Within r2SCAN+rVV10, Fm-3m NaF(100) on P63mc CdSe(11-20) is found to have a W_sep of 0.231 J m⁻², a shortest distance across the interface of 2.38 Å and an interfacial dipole of -1.06 eV. Within r2SCAN+rVV10 with HSE06 band edges, AlGaN2(010) [wurtzite (10-10)] covered by MgAg(100) (remark: this method failed a lab check: a barrier's change between two metals on one substrate) is found to have an electron injection barrier of 1.77 eV and a hole injection barrier of 2.62 eV. Within r2SCAN+rVV10, Ac(111) on top of B6O(0001) (remark: this method failed a lab check: work of separation) is found to have a W_sep of 3.09 J m⁻². the GaAs/AlP heterojunction on a (110) GaAs0.5625P0.4375 substrate was studied in HSE06 + SOC, where its barrier height for electrons going from GaAs to AlP equals -0.416 eV, its barrier height for holes going from GaAs to AlP equals 1.15 eV, its calculated band gap E_g of GaAs equals 1.42 eV and its calculated band gap E_g of AlP equals 2.15 eV. Within r2SCAN+rVV10 with HSE06 band edges, ZnRh2O4(100) covered by LiI(100) is found to have a barrier height for holes going from LiI to ZnRh2O4 of -0.194 eV and a barrier height for electrons going from ZnRh2O4 to LiI of 1.84 eV. Within r2SCAN+rVV10, monolayer MoTe2 on Rh(111) is found to have a work per unit area to rigidly separate the interface of 1.69 J m⁻², a vertical distance between the monolayer and the surface of 2.40 Å, a contact work function of 5.24 eV and a vacuum level (VL) shift due to the added sheet of -0.830 eV. Within r2SCAN+rVV10, NaF(100) on top of hexagonal MoTe2(0001) is found to have a W_sep of 0.260 J m⁻², a shortest distance across the interface of 3.31 Å and an interfacial dipole of -0.00431 eV. NaCl(100) on top of Rb2HgO2(001) was studied in r2SCAN+rVV10, where its W_sep equals 0.299 J m⁻², its shortest distance across the interface equals 3.15 Å and its interfacial dipole equals 1.12 eV. Within r2SCAN+rVV10 with HSE06 band edges, AgYTe2(100) covered by NaBr(110) is found to have a barrier height for holes going from NaBr to AgYTe2 of -3.31 eV and a barrier height for electrons going from AgYTe2 to NaBr of 0.593 eV. Within r2SCAN+rVV10, Au(111) on top of Si2CN4(100) (remark: this method failed a lab check: work of separation) is found to have a W_sep of 0.849 J m⁻². Within r2SCAN+rVV10, the Cr(110)/Ta2C(01−11) interface is found to have a W_sep of 3.93 J m⁻², a work of adhesion (limited to the metal's work of cohesion) of 3.93 J m⁻², a contact angle of 75.3 ° and an interface distance d_int of 2.15 Å. Within r2SCAN+rVV10, Mg(10-10) on top of LuMg(100) is found to have a W_sep of 1.74 J m⁻², a shortest distance across the interface of 3.02 Å and a contact potential difference Φ(Mg) − Φ(LuMg) of 0.369 eV. Within r2SCAN with HSE06 band edges, the MoSi2/InP(110) interface (remark: this method failed a lab check: a barrier's change between two contacts on one III–V crystal; this method failed a lab check: a barrier's change between two nitrides or other such compounds on Si or Ge) is found to have an electron injection barrier of 0.350 eV and a hole injection barrier of 0.986 eV. ZnSbP (No. 92) was studied in r2SCAN, where its net magnetization equals 0.00 μB per atom. Within r2SCAN+rVV10, CdBr2(0001) on top of BaSe(100) is found to have a W_sep of 0.253 J m⁻², a shortest distance across the interface of 3.70 Å and an interfacial dipole of -0.0340 eV. Within r2SCAN+rVV10 with HSE06 band edges, Fm-3m SrF2(110) on Fd-3m Ge(110), fit 2 is found to have a barrier height for holes going from SrF2 to Ge of -6.90 eV and a barrier height for electrons going from Ge to SrF2 of 1.50 eV. SrTiO3(100) covered by PaIr3(100) was studied in r2SCAN+rVV10 with HSE06 band edges (remark: this method failed a lab check: a barrier's change between two metals on one substrate), where its electron injection barrier equals 0.572 eV and its hole injection barrier equals 2.76 eV. In2BrCl (Pmc21) was studied in r2SCAN+rVV10, where its ΔE_f equals -0.86 eV atom⁻¹. Within r2SCAN+rVV10, MgCl2(0001) on top of AgInSe2(101) is found to have a W_sep of 0.150 J m⁻², a shortest distance across the interface of 3.42 Å and an interfacial dipole of -0.0943 eV. Within r2SCAN+rVV10, P4/nmm BiOCl(001) on Cmm2 V2MoO8(100) is found to have a W_sep of 0.352 J m⁻², a shortest distance across the interface of 2.70 Å and an interfacial dipole of -1.10 eV. Within r2SCAN+rVV10, Ti2GaC(0001) on top of V2GaC(0001) is found to have a W_sep of 5.47 J m⁻², a shortest distance across the interface of 2.77 Å and a contact potential difference Φ(Ti2GaC) − Φ(V2GaC) of 0.379 eV. CdTe(111)B covered by BaCO3(100) was studied in r2SCAN+rVV10 with HSE06 band edges, where its barrier height for holes going from BaCO3 to CdTe equals -2.45 eV and its barrier height for electrons going from CdTe to BaCO3 equals 2.52 eV. Within r2SCAN+rVV10, the Ta(110)/tetragonal zirconia-structured ZrO2(001) interface (remark: this method failed a lab check: a work of adhesion's change between two substrates) is found to have a W_sep of 2.72 J m⁻², a work of adhesion (limited to the metal's work of cohesion) of 2.72 J m⁻² and a contact angle of 92.8 °. Within r2SCAN+rVV10 with HSE06 band edges, SrS(100) covered by YSb(100), lattice match 2 (remark: this method failed a lab check: a barrier's change between two metals on one substrate) is found to have an electron injection barrier of 1.53 eV and a hole injection barrier of 1.89 eV. Si(110) covered by BAs(110), lattice match 2 was studied in r2SCAN+rVV10 with HSE06 band edges, where its barrier height for holes going from BAs to Si equals 0.636 eV and its barrier height for electrons going from Si to BAs equals 1.27 eV. Within r2SCAN+rVV10, the V-W compound VW (No. 221) (partner: MgO(001)) is found to have an interfacial adhesion work with MgO(001) computed using r2SCAN+rVV10 of 2.49 J m⁻². Ni3B(010) on top of Na2Te(111) was studied in r2SCAN+rVV10 (remark: this method failed a lab check: work of separation), where its W_sep equals 1.52 J m⁻². Within r2SCAN+rVV10, Ag(100) on top of LuPO4(110) (remark: this method failed a lab check: work of separation) is found to have a W_sep of 0.558 J m⁻². BaF2(110) on top of PbS(100), lattice match 2 was studied in r2SCAN+rVV10, where its W_sep equals 0.497 J m⁻², its shortest distance across the interface equals 2.90 Å and its interfacial dipole equals -1.15 eV. Within r2SCAN+rVV10, monolayer WSi2N4 contacted by IrTe2 is found to have a work per unit area to rigidly separate the interface of 0.288 J m⁻², a vertical distance between the monolayer and the surface of 3.52 Å, a contact work function of 5.11 eV and a vacuum level (VL) shift due to the added sheet of -0.275 eV. Within r2SCAN+rVV10 with HSE06 band edges, cubic ZnS(100) covered by PtSn(10-10) (remark: this method failed a lab check: a barrier's change between two metals on one substrate) is found to have an electron injection barrier of 1.68 eV and a hole injection barrier of 1.73 eV. Within HSE06 + SOC, the Si0.78125Ge0.21875/Ge heterojunction on a (001) Si0.5Ge0.5 substrate is found to have a barrier height for electrons going from Si0.78125Ge0.21875 to Ge of 0.496 eV, a barrier height for holes going from Si0.78125Ge0.21875 to Ge of -0.685 eV, a calculated band gap E_g of Si0.78125Ge0.21875 of 0.870 eV and a calculated band gap E_g of Ge of 0.681 eV.